First-principles data

DD-r²SCAN run on α-quartz SiO2 [P3221], Pd on Si's site, in its lowest form at each charge (remark: the spin is unsure; the supercell may bias an open shell's anisotropy; not checked against measurements) finished: slope of the formation energy with tensile biaxial strain in the (001) plane (charge 0) = 33 meV/%, slope of the formation energy with tensile strain under uniaxial stress along [100] (charge 0, minimum over orientations) = -24 meV/%, slope of the formation energy with tensile strain under uniaxial stress along [100] (charge 0, maximum over orientations) = 35 meV/%
HSE06 on r²SCAN geometries run on amorphous InGaZnO₄ with a low mass density of 4.75 g cm⁻³, O atom (bonded to 1 In and 2 Ga; 2.98 Å from the defect) at an O vacancy holding one H (charge -1; as H on metal; the missing O was bonded to 1 Ga and 2 Zn; nearest metals Ga at 1.8 Å, Zn at 2.3 Å, Zn at 2.7 Å, In at 3.1 Å and Ga at 3.8 Å) (remark: such values missed their lab check; a learned potential made the glass; metals trap two of the electrons, and in HSE06 such forms are almost never as stable as charge +1) finished: quadrupole coupling C_Q of ¹⁷O = 4.29 MHz